First-principles data

Task: estimate the PBE0-D3(BJ)//ωB97X-D3(BJ) result for the gas-phase dissociative electron attachment e⁻ + La(OH)(OiPr)2 → La(OH)(OiPr) + OiPr⁻ (remark: not checked against measurements).
Answer: thermochemical threshold energy at 0 K 2.88 eV

Q: What does HSE06 on r²SCAN geometries give for an O atom (bonded to 1 In, 1 Ga and 2 Zn; 2.76 Å from the defect) at an O vacancy with one H 2.4 Å away (charge -1; as H on metal; the missing O was bonded to 1 In, 1 Ga and 2 Zn; the metals nearest to the vacant site are Zn at 1.5 Å, Zn at 1.6 Å, In at 2.0 Å, Ga at 3.0 Å and Ga at 3.6 Å) in amorphous indium gallium zinc oxide with an atomic ratio of In:Ga:Zn = 1:1:2 (remark: such values missed their lab check; a learned potential made the glass; it may ionize in a larger cell; metals trap two of the electrons, and in HSE06 such forms are almost never as stable as charge +1; includes a lasting rearrangement of the glass)?
A: The quadrupole coupling C_Q of ¹⁷O is 3.43 MHz.

Q: What does ωB97M-V with measured sublimation enthalpies give for the reaction WCl5(g) + 5/6 B2H6(g) → W(s) + 5/3 BCl3(g) + 5/2 H2(g) (remark: this method missed its lab check)?
A: The reaction enthalpy at 298 K is -2.65 eV.

Q: What does HSE06 on r²SCAN geometries give for a Zn atom (neighbours O at 1.92, 1.93 and 1.95 Å; nearest metal In at 2.86 Å; 1.81 Å from the defect) at an O vacancy with one H 2.4 Å away (charge 0; as H on metal; the missing O was bonded to 2 In and 1 Zn; the metals nearest to the vacant site are In at 1.8 Å, Zn at 1.8 Å, In at 2.4 Å, In at 3.1 Å and Zn at 3.7 Å) in indium zinc oxide (amorphous, 1 In per 2 Zn) (remark: not checked against measurements; a learned potential made the glass; the isotropic part lacks core polarization; this form is never the stable one in HSE06)?
A: The isotropic ⁶⁷Zn hyperfine coupling is 102 MHz, the principal ⁶⁷Zn hyperfine value (smallest in size) is 91.0 MHz, the principal ⁶⁷Zn hyperfine value (middle in size) is 94.0 MHz and the principal ⁶⁷Zn hyperfine value (largest in size) is 121 MHz.

Q: What does r²SCAN give for Na on Ca's site next to interstitial F in CaF2 [Fm-3m] (in its lowest form at each charge) (remark: not checked against measurements)?
A: The relaxation volume (charge +1, Fermi level at the valence band top) is 14.2 Å³ and the relaxation volume (charge +1, Fermi level at the conduction band bottom) is 25.0 Å³.

Task: estimate the r²SCAN+rVV10 result for the band of the bend of OH bonded to two Zn (mixed with the bend of OH bonded to Ga; bend of OH bonded to Al and Zn; the higher in wavenumber of 2 such; one mode per cell) at the reacting site after the step O-AlCl2* + H2O → O-AlCl(OH)* + HCl (earlier: AlCl3 monomer binds at O-H and loses Cl as HCl) on amorphous InGaZnO4 with 6.9 OH per nm² (1.2 nm² cell) (remark: one small patch, and a learned potential made the glass; noisy force constants; the product may have lower forms).
Answer: share of the named motion in the band 51 %

Task: estimate the r²SCAN on rescaled PBEsol geometries result for a freestanding 1.84-nm-thick (110)-oriented thin film of cobalt metal [No. 225] (15-layer slab) (remark: a lower magnetic state may have been missed).
Answer: density of states at the Fermi level 0.706 states/(eV atom)

Q: What does r²SCAN give for vacancy-assisted Y migration in scandium trialuminide [No. 221] (Y substituting for Al together with an Al vacancy as the initial state, whose lowest-energy solute-vacancy complex places Y on an Sc site) (remark: not checked against measurements; activation energies built on it missed their lab check)?
A: The migration barrier (in all three dimensions) is 1.76 eV and the top of the highest hop in which the guest moves (above the lowest guest-vacancy pair) is 1.76 eV.